First-principles data

## HI on clean α-Al2O3(0001), molecular adsorbate, areal density 0.73 nm⁻²
r²SCAN+rVV10 results
remark: at best metastable, as a reacted form is lower in r2SCAN+rVV10
adsorbate net charge from Bader analysis: 0.04 e
shift in the local vacuum level above the surface upon adsorption: -0.52 eV

## Mo(CH3C(CH2)(CH3)N)((CH3)3CN)Cl2 adsorbed on Mo(110) precovered with 6.8 N per nm², surface cell area 1.75 nm²
rev-vdW-DF2 results
remark: the surface itself rearranges; the layer rearranges into a higher form than its reference, and a lower one may exist
q_ads (Bader): -2.01 e
Δφ on adsorption: -0.89 eV
maximum harmonic vibrational wavenumber of the adsorbate: 3033 cm⁻¹

## Zr(NEtMe)4 adsorbed on bare Cu2O(111), molecular adsorbate, areal density 0.81 nm⁻²
r²SCAN+rVV10 results
remark: the surface is metastable, as it has a lower form
adsorbate net charge from Bader analysis: 0.20 e
shift in the local vacuum level above the surface upon adsorption: -1.15 eV

## CCHCHCHCC_ads on ruthenium (0001)
rev-vdW-DF2 results
q_ads (Bader): -1.14 e
work function change upon adsorption at one adsorbate per 1.02 nm²: -0.59 eV
maximum harmonic vibrational wavenumber of the adsorbate: 3072 cm⁻¹